{"formula": "O vacancy close to the Ge(001)/HfO2 interface", "case": "3.5 Å into the amorphous HfO2 from interface 2, the lower (001) face of Ge against HfO2, at a site bonded to 3 Hf", "xc": "HSE", "remark": "one site in one model; the defect moves or rebonds away from this site; a lower structure may be missing; this method missed its lab check", "trap energy ET − EV for the +2/0 transition, referenced to the Ge valence band [eV]": 0.51, "EC − Et (+2/0, Ge) [eV]": 0.15, "thermodynamic charge-state transition energy (+2/0) measured from the valence band top of amorphous HfO2 [eV]": 2.27, "depth of the (+2/0) defect level below the conduction band edge of amorphous HfO2 [eV]": 3.28}
{"formula": "H_i close to the Ge(001)–GeO2 boundary", "case": "0.1 Å into the Ge from interface 2, bonded to 1 O at charge +1, bonded to 1 O at charge -1", "xc": "HSE", "remark": "one site in one model; a metastable level; the H stays a proton, with its electrons on the stack's own atoms; this method missed its lab check", "trap energy ET − EV for the 0/-1 transition, referenced to the Ge valence band [eV]": 0.15, "EC − Et (0/-1, Ge) [eV]": 0.52, "thermodynamic charge-state transition energy (0/-1) measured from the valence band top of amorphous GeO2 [eV]": 3.32, "depth of the (0/-1) defect level below the conduction band edge of amorphous GeO2 [eV]": 1.87}
{"formula": "a Ge vacancy near the interface of pseudomorphic Ge on Si(001)", "case": "8.0 Å into the Ge from interface 1, at a site bonded to 4 Ge", "xc": "HSE", "remark": "one site in one model; this method missed its lab check", "trap energy ET − EV for the 0/-1 transition, referenced to the Ge valence band [eV]": 0.08, "EC − Et (0/-1, Ge) [eV]": 0.37, "trap energy ET − EV for the 0/-1 transition, referenced to the Si valence band [eV]": 1.04, "EC − Et (0/-1, Si) [eV]": 0.09, "trap energy ET − EV for the -1/-2 transition, referenced to the Ge valence band [eV]": 0.27, "EC − Et (-1/-2, Ge) [eV]": 0.17}
{"formula": "V_Ge near the Al2O3/Ge(001) interface", "case": "3.3 Å into the Ge from interface 1, the upper (001) face of Ge against Al2O3, at a site bonded to 4 Ge", "xc": "HISS", "remark": "one site in one model; one charge is only metastable; not converged with the cell's size; the same calculation in HSE06 missed its lab check", "trap energy ET − EV for the -3/-4 transition, referenced to the Ge valence band [eV]": 1.24}